DFT results

At the DFT (r2SCAN) level, Hf on the Cu site in B2 PdCu [No. 221] (12.5% Hf-doped) shows a unit cell dimension a of 3.019 Å, a ⟨d_NN⟩ (dopant site, 8-fold coordination) of 2.657 Å and a lattice volume change on a per-atom basis of 3.630 %. According to DFT-PBEsol, Cu on the Hg site (site 2 of 2) in MgCdHgS3 [No. 156] (1/6 substitution) (remark: doubtful: the moment doesn't fit the electron count, so bands are partly filled on this k-mesh) has a calculated widest DOS gap near the Fermi level E_F of 0.438 eV and a calculated ε(lowest unoccupied) − ε(highest occupied) of 0.000 eV. At the DFT-PBEsol level, In2CuAu3Sn3 [No. 156] shows a density of states within about 0.2 eV of the Fermi energy of 0.329 states/eV per atom. According to DFT (r2SCAN), Au on the Zn site (next to 4 Se) in HgZnSeTe [No. 115] (1/8 substitution) has a unit cell dimension a of 4.360 Å, a c lattice constant of 12.19 Å, a ⟨d_NN⟩ (dopant site, 4-fold coordination) of 2.596 Å and a lattice volume change on a per-atom basis of 0.634 %. At the DFT (LDA) level, a freestanding sheet of WSnS4 [No. 8] (4 layers thick) shows a density of states within about 0.2 eV of the Fermi energy of 0.345 states/eV per atom. At the r2SCAN+rVV10 level, the TlCuBiCl6(100) surface [No. 5] (thickness t = 13.8 Å) (remark: doubtful: it includes the strain energy of another functional's geometry) shows a γ_surf of 0.24 J/m². At the DFT-PBEsol level, the BaY2Ag3(110) surface [No. 123] (thickness t = 10.5 Å) shows a density of states within about 0.2 eV of the Fermi energy of 0.853 states/eV per atom. According to DFT (r2SCAN), ordered Ta0.25Nb0.75P [No. 1] has a calculated ε(lowest unoccupied) − ε(highest occupied) of 0.000 eV. At the DFT (r2SCAN) level, the (101) surface of Y5Ru4Ni [P4/mmm] (9.9 Å film) shows a mean NN distance of 2.754 Å, a slab thickness between the outermost nuclei of 9.026 Å and a smallest interatomic separation of 2.509 Å. At the DFT (r2SCAN) level, a (10-10) slab of LiTl2TiCl6 (roughly 12 angstroms thick, using the ordered phase's crystallographic axes, outermost chlorine atoms replaced by iodine) shows a calculated bandgap of 0.73 eV. At the r2SCAN+SOC level, the VMo4(001) surface [No. 12] (thickness t = 8.0 Å) shows a workfunction of 3.96 eV. At the EV93 level, Rh substituting for Bi (site 2 of 2) in SrBi2O4 [C2/m] (1 in 8) shows a total magnetic moment per cell of 2 μ_B and a largest local spin magnetic moment μ_spin of 1.237 μ_B. At the DFT-PBEsol level, a neutral N vacancy (next to 6 W) in NbW4CrN6 [No. 187] (48 atoms per supercell, pure elements as reference) (remark: not the ground state; doubtful: the cells may be in different spin or electronic states, so their differences needn't come from the stated change) shows a ΔE_f of 0.52 eV. At the SCAN+rVV10 level, GeTe2 [No. 164] shows a mean atomic volume of 26.7 Å^3/atom. According to hybrid DFT (HSE06), SrPd2ZnAl [I-4m2] has a calculated bandgap of 0.00 eV. According to HISS, Mo substituting for Nb in Nb2Pd [Fmmm] (1 in 18) has a density of states within about 0.4 eV of the Fermi energy of 0.531 states/eV per atom.